Simulation summary

ωB97M-V/SMD//B3LYP-D4 gives the aqueous In(OH)2(H2O)-PH2 + OH⁻ reaction (In–P cleavage, InP cluster model) (4 further explicit waters, etchant at 1 mol/L, hydrolysis) (remark: this method missed its lab check; the metal has fewer neighbors than in many solids, so may react far more easily than its film; the metal may hold too few waters; ωB97M-V's barriers on metals are below measured ones) a Gibbs energy barrier at 25 °C (largest rise from the reactants or any minimum reached first) of 100.1 kJ/mol and a log10 of the Eyring rate per bond in s⁻¹ (25 °C, 1 mol/L of etchant) of -4.7. LC-ωPBE-D3(BJ)/SMD//B3LYP-D4 gives the aqueous cleavage of the Si-O bond of Si(C(CH3)3)(CH3)2-OSiH3 (a cluster model of a silylated oxide or low-k film) by HF2⁻ (3 further explicit waters, etchant at 1 mol/L, an alternative to the lowest path found, associative path) (remark: this method missed its lab check) a Gibbs energy barrier at 25 °C (largest rise from the reactants or any minimum reached first) of 111.4 kJ/mol. ωB97M-V/C-PCM//B3LYP-D4 gives the Ge wet-etch step modeled by Ge-Ge cleavage of the GeH2(GeH3)-GeH3 cluster with HF in water (6 further explicit waters, etchant at 1 mol/L, an alternative to the lowest path found, direct path with no adduct) (remark: this method missed its lab check; rough, as a constrained structure stands in for a saddle; ωB97M-V's barriers for Ge and SiGe are far above those from measured etch rates) a Gibbs energy barrier at 25 °C (largest rise from the reactants or any minimum reached first) of 178.8 kJ/mol. PBE0-D3(BJ)/SMD//B3LYP-D4 gives the aqueous cleavage of the Si-N bond of Si(OH)3-NHSi(OH)3 (a cluster model of silicon nitride) by H2F3⁻ (3 further explicit waters, etchant at 1 mol/L, an alternative to the lowest path found, associative path) (remark: this method missed its lab check; ωB97M-V's Si-N barriers are far below those from measured etch rates) a Gibbs energy barrier at 25 °C (largest rise from the reactants or any minimum reached first) of 44.6 kJ/mol. LC-ωPBE-D3(BJ)/SMD//B3LYP-D4 gives the reaction in which HO2⁻ in water oxidizes the silicon–silicon bond of the Si model cluster SiH(SiH3)2-SiH3 (2 further explicit waters, etchant at 1 mol/L, multistep oxidation) (remark: this method missed its lab check) a Gibbs energy barrier at 25 °C (largest rise from the reactants or any minimum reached first) of 85.0 kJ/mol and a log10 of the Eyring rate per bond in s⁻¹ (25 °C, 1 mol/L of etchant) of -2.1. PBE0-D3(BJ)/SMD//B3LYP-D4 gives the aqueous cleavage of the Si-O bond of Si(OSiH3)2(O⁻)-OSiH3 (a cluster model of SiO2 in an alkali) by HF (3 further explicit waters, etchant at 1 mol/L, associative path) (remark: this method missed its lab check) a Gibbs energy barrier at 25 °C (largest rise from the reactants or any minimum reached first) of 55.1 kJ/mol and a log10 of the Eyring rate per bond in s⁻¹ (25 °C, 1 mol/L of etchant) of 3.1. ωB97M-V/SMD//B3LYP-D4 gives aqueous Si-N bond cleavage of SiF2-NH in the SiF2NH(SiH2NH) ring (silicon nitride cluster model) by HF with H3O⁺ (3 further explicit waters, etchant at 1 mol/L, its parts already together, associative path) (remark: this method missed its lab check; rough, as its top isn't a saddle; ωB97M-V's Si-N barriers are far below those from measured etch rates) a Gibbs energy barrier at 25 °C (largest rise from the reactants or any minimum reached first) of 27.2 kJ/mol and a log10 of the Eyring rate per bond in s⁻¹ (25 °C, 1 mol/L of preassociated etchant) of 8.0. r²SCAN-D4/SMD//B3LYP-D4 gives the aqueous cleavage of the Si-O bond of Si(OH)2-O in the ring Si(OH)2O(SiH2O)3 (a cluster model of SiO2) by HF2⁻ with NH4⁺ (3 further explicit waters, etchant at 1 mol/L, its parts already together, associative path) (remark: this method missed its lab check) a Gibbs energy barrier at 25 °C (largest rise from the reactants or any minimum reached first) of 39.7 kJ/mol and a log10 of the Eyring rate per bond in s⁻¹ (25 °C, 1 mol/L of preassociated etchant) of 5.8. ωB97M-V/C-PCM//B3LYP-D4 predicts that the reaction in which HO2⁻ in water oxidizes the silicon–silicon bond of the Si model cluster Si(OH)3-SiH2SiH3 (3 further explicit waters, etchant at 1 mol/L, multistep oxidation) (remark: this method missed its lab check) has a Gibbs energy barrier at 25 °C (largest rise from the reactants or any minimum reached first) of 35.4 kJ/mol and a log10 of the Eyring rate per bond in s⁻¹ (25 °C, 1 mol/L of etchant) of 6.6. PBE0-D3(BJ)/SMD//B3LYP-D4 predicts that the aqueous cleavage of the Sc-O bond of Sc(OH)2(H2O)-OSi(OH)3 (a cluster model of a silicate of Sc) by OH⁻ (3 further explicit waters, etchant at 1 mol/L, hydrolysis) (remark: this method missed its lab check; the metal has fewer neighbors than in many solids, so may react far more easily than its film; the metal may hold too few waters; ωB97M-V's barriers on metals are below measured ones; forms with a further bridge, which can be much lower, were left out) has a Gibbs energy barrier at 25 °C (largest rise from the reactants or any minimum reached first) of 41.0 kJ/mol and a log10 of the Eyring rate per bond in s⁻¹ (25 °C, 1 mol/L of etchant) of 5.6. ωB97M-V/SMD//B3LYP-D4 predicts that Si–Si acid hydrolysis of SiH(OH)2-SiH3 (silicon cluster model, aqueous, with H3O⁺) (3 further explicit waters, etchant at 1 mol/L, direct path with no adduct) (remark: this method missed its lab check; probably too high, as the hydronium must stay beside the bond) has a Gibbs energy barrier at 25 °C (largest rise from the reactants or any minimum reached first) of 140.8 kJ/mol, a log10 of the Eyring rate per bond in s⁻¹ (25 °C, 1 mol/L of etchant) of -11.9 and a log10 of the second-order Eyring rate constant per bond in L mol⁻¹ s⁻¹ (25 °C, dilute limit) of -11.9. ωB97M-V/SMD//B3LYP-D4 predicts that the aqueous cleavage of the Si-Si bond of Si(OH)3-SiH2CH3 (a cluster model of carbon-doped silicon) by F⁻ (3 further explicit waters, etchant at 1 mol/L, associative path) (remark: this method missed its lab check) has a Gibbs energy barrier at 25 °C (largest rise from the reactants or any minimum reached first) of 73.9 kJ/mol, a log10 of the Eyring rate per bond in s⁻¹ (25 °C, 1 mol/L of etchant) of -0.1 and a log10 of the second-order Eyring rate constant per bond in L mol⁻¹ s⁻¹ (25 °C, dilute limit) of -0.1. PBE0-D3(BJ)/SMD//B3LYP-D4 predicts that aqueous-phase scission of the zirconium–oxygen bond in Zr(OH)F2-OZr(OH)3 (a molecular model for ZrO2) by H2O2 (whose oxygen–oxygen bond stays intact) (3 further explicit waters, etchant at 1 mol/L, an alternative to the lowest path found, a path on which the metal first binds the new group) (remark: this method missed its lab check; the metal has fewer neighbors than in many solids, so may react far more easily than its film; the metal may hold too few waters; ωB97M-V's barriers on metals are below measured ones; forms with a further bridge, which can be much lower, were left out) has a Gibbs energy barrier at 25 °C (largest rise from the reactants or any minimum reached first) of 59.2 kJ/mol. r²SCAN-D4/SMD//B3LYP-D4 predicts that the aqueous TiF3-OTi(OH)3 + HF2⁻ reaction (Ti–O cleavage, TiO2 cluster model) (3 further explicit waters, etchant at 1 mol/L, a path on which the metal first binds the new group) (remark: this method missed its lab check; the metal has fewer neighbors than in many solids, so may react far more easily than its film; the metal may hold too few waters; ωB97M-V's barriers on metals are below measured ones; forms with a further bridge, which can be much lower, were left out) has a Gibbs energy barrier at 25 °C (largest rise from the reactants or any minimum reached first) of 61.5 kJ/mol and a log10 of the Eyring rate per bond in s⁻¹ (25 °C, 1 mol/L of etchant) of 2.0. ωB97M-V/SMD//B3LYP-D4 gives H3O⁺-driven hydrolytic Si–C bond breaking in aqueous solution for SiF3–CH2Cl, a cluster model of an unexposed or plasma-treated low-k film (3 further explicit waters, etchant at 1 mol/L, associative path) (remark: this method missed its lab check; probably too high, as the hydronium must stay beside the bond) a Gibbs energy barrier at 25 °C (largest rise from the reactants or any minimum reached first) of 179.8 kJ/mol, a log10 of the Eyring rate per bond in s⁻¹ (25 °C, 1 mol/L of etchant) of -18.7 and a log10 of the second-order Eyring rate constant per bond in L mol⁻¹ s⁻¹ (25 °C, dilute limit) of -18.7. ωB97M-V/SMD//B3LYP-D4 predicts that H3O⁺-mediated acid hydrolysis of GeH3-H at the germanium–hydrogen bond in aqueous media (3 further explicit waters, etchant at 1 mol/L, direct path with no adduct) (remark: this method missed its lab check; ωB97M-V's barriers for Ge and SiGe are far above those from measured etch rates) has a Gibbs energy barrier at 25 °C (largest rise from the reactants or any minimum reached first) of 144.4 kJ/mol, a log10 of the Eyring rate per bond in s⁻¹ (25 °C, 1 mol/L of etchant) of -12.5 and a log10 of the second-order Eyring rate constant per bond in L mol⁻¹ s⁻¹ (25 °C, dilute limit) of -12.5. ωB97M-V/C-PCM//B3LYP-D4 gives the Ge(GeH3)(OH)2-GeH3 + F⁻ reaction in water (Ge-Ge cleavage, Ge cluster model) (1 further explicit water, etchant at 1 mol/L, associative path) (remark: this method missed its lab check; with so few waters the barrier may be far off; ωB97M-V's barriers for Ge and SiGe are far above those from measured etch rates) a Gibbs energy barrier at 25 °C (largest rise from the reactants or any minimum reached first) of 78.5 kJ/mol and a log10 of the Eyring rate per bond in s⁻¹ (25 °C, 1 mol/L of etchant) of -1.0. r²SCAN-D4/SMD//B3LYP-D4 gives the aqueous oxidation of the Si-Si bond of Si(SiH3)(OH)2-SiH3 (a cluster model of silicon) by HOCl (3 further explicit waters, etchant at 1 mol/L, an alternative to the lowest path found, multistep oxidation) (remark: this method missed its lab check; only the oxidant's O transfer was searched, and its Cl transfer may be much faster) a Gibbs energy barrier at 25 °C (largest rise from the reactants or any minimum reached first) of 54.2 kJ/mol. ωB97M-V/SMD//B3LYP-D4 predicts that the aqueous cleavage of the Si-C bond of Si(OH)3-CF3 (a cluster model of a low-k film, as made or after a plasma) by acid hydrolysis with H3O⁺ (3 further explicit waters, etchant at 1 mol/L, associative path) (remark: this method missed its lab check; probably too high, as the hydronium must stay beside the bond) has a Gibbs energy barrier at 25 °C (largest rise from the reactants or any minimum reached first) of 146.5 kJ/mol, a log10 of the Eyring rate per bond in s⁻¹ (25 °C, 1 mol/L of etchant) of -12.9 and a log10 of the second-order Eyring rate constant per bond in L mol⁻¹ s⁻¹ (25 °C, dilute limit) of -12.9. LC-ωPBE-D3(BJ)/SMD//B3LYP-D4 predicts that the aqueous reaction Si(NH2)3-NH2 + HF2⁻ (Si–N scission, SiN_x cluster model) (2 further explicit waters, etchant at 1 mol/L, an alternative to the lowest path found, associative path) (remark: this method missed its lab check; ωB97M-V's Si-N barriers are far below those from measured etch rates) has a Gibbs energy barrier at 25 °C (largest rise from the reactants or any minimum reached first) of 47.3 kJ/mol. r²SCAN-D4/SMD//B3LYP-D4 gives the ZrF3-NH2 + HF/H3O⁺ reaction (aq, Zr–N cleavage, cluster model of oxidized Zr nitride surface) (3 further explicit waters, etchant at 1 mol/L, its parts already together, a path on which the metal first binds the new group) (remark: this method missed its lab check; the metal has fewer neighbors than in many solids, so may react far more easily than its film; the metal may hold too few waters; ωB97M-V's barriers on metals are below measured ones) a Gibbs energy barrier at 25 °C (largest rise from the reactants or any minimum reached first) of 50.8 kJ/mol and a log10 of the Eyring rate per bond in s⁻¹ (25 °C, 1 mol/L of preassociated etchant) of 3.9. r²SCAN-D4/SMD//B3LYP-D4 gives hydrolysis of the Ge–Si bond in the SiGe cluster model Ge(SiH3)(OH)2-SiH3 by H2O in aqueous solution (no further explicit waters, etchant at 1 mol/L, direct path with no adduct) (remark: this method missed its lab check; ωB97M-V's barriers for Ge and SiGe are far above those from measured etch rates) a Gibbs energy barrier at 25 °C (largest rise from the reactants or any minimum reached first) of 173.6 kJ/mol and a log10 of the Eyring rate per bond in s⁻¹ (25 °C, in pure water) of -17.6. ωB97M-V/C-PCM//B3LYP-D4 gives cleavage of the Si-O bond of Si(OH)2-O by H3PO4 with H3O⁺ in aqueous solution, ring Si(OH)2O(SiH2O)2 (cluster model of strained SiO2) (3 further explicit waters, etchant at 1 mol/L, its parts already together, associative path) (remark: this method missed its lab check) a Gibbs energy barrier at 25 °C (largest rise from the reactants or any minimum reached first) of 75.9 kJ/mol and a log10 of the Eyring rate per bond in s⁻¹ (25 °C, 1 mol/L of preassociated etchant) of -0.5. LC-ωPBE-D3(BJ)/SMD//B3LYP-D4 gives Si–O bond hydrolysis of Si(OH)3-OH in water (4 further explicit waters, in pure water, associative path) (remark: this method missed its lab check) a Gibbs energy barrier at 25 °C (largest rise from the reactants or any minimum reached first) of 86.6 kJ/mol and a log10 of the Eyring rate per bond in s⁻¹ (25 °C, in pure water) of -2.4.